Crystal & Symmetry & System & Functional & Remark & Effective mass of electrons [m_0] \\
\hline
trigonal GeZn5O6 & P3m1 & - & GGA-PBE & - & 0.20 \\
monoclinic In2YN3 & C2/c & - & mBJ & - & 0.20 \\
Cs2MoLiF6 & Fm-3m & - & GGA-PBE & doubtful & 7.60 \\
monoclinic CdZnSSe & Pm & ε = +2% along [010], all other strain components zero & r²SCAN & - & 0.14 \\
thortveitite-type In2Ge2O7 & C2/m & 12 GPa & rSCAN & - & 0.28 \\
hexagonal ZnCa5O6 & P-6m2 & (0001) biaxial strain, ε∥ = +3%, ε⊥ = 0 & GGA-PBE & - & 0.48 \\
InBiSb4Te9 & - & 2D slab, +1.6% in-plane biaxial strain & GGA-PBEsol & doubtful & 0.53 \\
monoclinic GaScSi2O7 & C2 & in the ScInSi2O7 lattice & GGA-PBE & - & 0.55 \\
orthorhombic NbTa3O10 & Pmm2 & - & GGA-PBEsol & - & 0.55 \\
tetragonal CdSnO2 & P4mm & in the SnZnO2 lattice & SCAN & - & 0.35 \\
cubic Ge2ZrTiO6 & Fm-3m & - & SCAN & - & 0.29 \\
tetragonal SnSiO4 & P-421m & in the SnGeO4 lattice & GLLB-SC & - & 0.28 \\